Simulation summary

At the RPBE level, Ru (Fm-3m) (in biaxial tension in (110), equal strains in the plane, free along its normal) (remark: past the first instability in r2SCAN) shows a mean in-plane true stress (at 4% biaxial strain) of 20.7 GPa, a mean in-plane true stress (at 6% biaxial strain) of 27.9 GPa, a mean in-plane true stress (at 8% biaxial strain) of 33.2 GPa, a mean in-plane true stress (at 10% biaxial strain) of 36.8 GPa, a mean in-plane true stress (at 12% biaxial strain) of 39.0 GPa and a mean in-plane true stress (at 14% biaxial strain) of 40.0 GPa.
At the r²SCAN level, titanium monoaluminide (TiAl) (P4/mmm) (CuAu-type (L1_0), balanced biaxial tension within (001), zero stress normal to the plane) (remark: run without spin, though a magnetic state lies lower at the highest stress; past the first instability in r2SCAN) shows a mean in-plane true stress (at 8% biaxial strain) of 9.12 GPa, a mean in-plane true stress (at 9% biaxial strain) of 8.98 GPa and a mean in-plane true stress (at 10% biaxial strain) of 7.55 GPa.